DFT results

amorphous InGaZnO4 (a-InGaZnO4), Ga atom (neighbours O at 1.81, 1.81 and 1.84 Å; nearest metal Ga at 2.99 Å; 1.78 Å from the defect) at an O vacancy (charge +1; the missing O was bonded to 2 Ga and 1 Zn; nearest metals Ga at 1.7 Å, Ga at 1.8 Å, Zn at 2.0 Å, In at 3.7 Å and Zn at 3.8 Å) | r2SCAN meta-GGA (remark: not checked against measurements; a learned potential made the glass; this method's Ga and In couplings were 30 to 70% too small in two measured radicals; the isotropic part lacks core polarization; this form is never the stable one in HSE06) | isotropic ⁶⁹Ga hyperfine coupling 760 MHz | principal ⁶⁹Ga hyperfine value (smallest in size) 721 MHz | principal ⁶⁹Ga hyperfine value (middle in size) 723 MHz | principal ⁶⁹Ga hyperfine value (largest in size) 837 MHz
amorphous Ga2O3 (a-Ga2O3), Ga atom (neighbours O at 1.84, 1.84, 1.87 and 1.89 Å; nearest metal Ga at 3.11 Å; 2.43 Å from the defect) at interstitial H (charge 0; as unbonded H; nearest metals Ga at 2.4 Å, Ga at 2.4 Å, Ga at 2.5 Å, Ga at 2.7 Å and Ga at 3.0 Å) | r2SCAN meta-GGA (remark: a learned potential made the glass; this method's Ga and In couplings were 30 to 70% too small in two measured radicals; the isotropic part lacks core polarization; this form is never the stable one in HSE06) | isotropic ⁶⁹Ga hyperfine coupling -53.7 MHz | principal ⁶⁹Ga hyperfine value (smallest in size) -51.2 MHz | principal ⁶⁹Ga hyperfine value (middle in size) -54.6 MHz | principal ⁶⁹Ga hyperfine value (largest in size) -55.4 MHz